DFT (r2SCAN) run on Al₂GeS (space group I4̄2d) finished: high-frequency relative permittivity = 8.90, min ω_opt(Γ) = 104 cm-1, maximum phonon frequency ω_max at Γ (with NAC) = 428 cm-1, mean wavenumber of the polar vibrational modes = 324 cm-1
HSE06, on the structure from r2SCAN run on Sr₄V₄O₁₁ (space group C2) finished: high-frequency relative permittivity = 4.47
DFT (r2SCAN) run on Mg2CdWO6 (space group R3) finished: high-frequency relative permittivity = 4.26, min ω_opt(Γ) = 108 cm-1, maximum phonon frequency ω_max at Γ (with NAC) = 815 cm-1
r2SCANh run on CaZrN₂ (space group R3̄m) finished: high-frequency relative permittivity = 7.78, min ω_opt(Γ) = 134 cm-1, maximum phonon frequency ω_max at Γ (with NAC) = 634 cm-1
DFT (r2SCAN) run on kalistrontite (potassium strontium sulfate) finished: high-frequency relative permittivity = 2.48, maximum phonon frequency ω_max at Γ (with NAC) = 1210 cm-1
HSE06, on the structure from r2SCAN+U run on K₁₀Co₄O₉ (space group P1) finished: high-frequency relative permittivity = 2.95
r2SCANh run on MgBe₂Te₃ (space group Cc) finished: high-frequency relative permittivity = 6.05, min ω_opt(Γ) = 59 cm-1, maximum phonon frequency ω_max at Γ (with NAC) = 470 cm-1
r2SCANh run on 4H-zinc sulphide finished: high-frequency relative permittivity = 5.17, min ω_opt(Γ) = 57 cm-1, maximum phonon frequency ω_max at Γ (with NAC) = 348 cm-1 [experiment: ZnS (zinc blende, F-43m): electronic permittivity 5.1]
HSE06, on the structure from r2SCAN+U run on Ca₃Fe₂Zr₂SiO₁₂ (space group I4₁/acd) finished: high-frequency relative permittivity = 3.75
HSE06, on the structure from r2SCAN run on FeVSbO₆ (space group P4₂nm) finished: high-frequency relative permittivity = 5.45
r2SCAN0 run on BaLu2O4 (space group Pnma) finished: high-frequency relative permittivity = 3.72, min ω_opt(Γ) = 53 cm-1, maximum phonon frequency ω_max at Γ (with NAC) = 600 cm-1
r2SCANh run on Ga₄TiO₈ (space group C2/m) finished: high-frequency relative permittivity = 3.88, min ω_opt(Γ) = 75 cm-1, maximum phonon frequency ω_max at Γ (with NAC) = 823 cm-1